{"compound": "WCoGe", "space_group": "P-62m", "system": "-3% biaxial strain in the (10-10) plane, other dimensions held", "method": "PET-OMat-S (machine-learned potential)", "energy relative to the unstrained cell [meV/atom]": 43.56, "mean in-plane stress, positive in tension [GPa]": -18.60}
{"compound": "BaNi2PAs", "space_group": "P4mm", "system": "-0.8% uniaxial strain along [110]", "method": "MACE-MPA-0 (machine-learned potential)", "energy relative to the unstrained cell [meV/atom]": 0.327, "uniaxial stress, positive in tension [GPa]": -0.677}
{"compound": "ordered Si0.5Sn0.5", "space_group": "Cm", "system": "-2% uniaxial strain along [010]", "method": "SevenNet-l3i5 (machine-learned potential)", "energy relative to the unstrained cell [meV/atom]": 2.393, "uniaxial stress, positive in tension [GPa]": -1.406}
{"compound": "MgCdZn2Te4", "space_group": "Cm", "system": "+1.5% biaxial strain in the (001) plane, other dimensions held", "method": "DFT-r2SCAN", "energy relative to the unstrained cell [meV/atom]": 3.932, "mean in-plane stress, positive in tension [GPa]": 1.388}